Crystal & Space group & Theory & Result \\
\hline
monoclinic C$_6$O$_{11}$S & No. 7 & r²SCAN+rVV10 & density 1.73 g/cm³; energy above competing phases 35 meV/atom; cohesive energy 5.72 eV/atom \\
monoclinic Sc$_4$Tl$_2$O$_7$ & No. 12 & r²SCAN+rVV10 & density 6.41 g/cm³; cohesive energy 6.28 eV/atom \\
monoclinic MoBi$_2$O$_5$Cl$_2$ & No. 12 & r²SCAN+rVV10 & density 6.55 g/cm³; energy above competing phases 72 meV/atom; cohesive energy 4.46 eV/atom \\
cubic Bi$_2$Pd$_3$S$_2$ & No. 199 & r²SCAN & density 9.00 g/cm³; energy above competing phases -3 meV/atom; cohesive energy 3.63 eV/atom; states at Fermi level 0.22 per eV per atom \\
rhombohedral MgCu$_2$Te$_2$ & No. 166 & optB86b-vdW & density 6.12 g/cm³; energy above competing phases 60 meV/atom \\
monoclinic Ti$_8$P$_9$ & No. 12 & r²SCAN & density 3.94 g/cm³; energy above competing phases 82 meV/atom; cohesive energy 5.15 eV/atom; states at Fermi level 0.41 per eV per atom \\
trigonal K$_2$SbH & No. 144 & r²SCAN+rVV10 & density 2.31 g/cm³; energy above competing phases 37 meV/atom; cohesive energy 2.17 eV/atom \\
SrLaPt6P2 & P2/m & r²SCAN & density 13.17 g/cm³; energy above competing phases -12 meV/atom; cohesive energy 5.71 eV/atom; states at Fermi level 0.32 per eV per atom \\
orthorhombic Hg$_2$SiO$_4$ & No. 70 & r²SCAN & density 8.20 g/cm³; energy above competing phases 15 meV/atom; cohesive energy 3.93 eV/atom \\
hexagonal BeSrSi & No. 194 & r²SCAN+rVV10 & density 3.22 g/cm³; cohesive energy 3.89 eV/atom; states at Fermi level 0.224 per eV per atom \\
Nb3Pd2Pt6Au & C2/m & r²SCAN & density 16.27 g/cm³; energy above competing phases 54 meV/atom; cohesive energy 6.01 eV/atom; states at Fermi level 0.60 per eV per atom \\
triclinic Fe$_{15}$O$_{16}$ & No. 2 & r²SCAN+U+rVV10 & density 5.60 g/cm³; energy above competing phases 31 meV/atom \\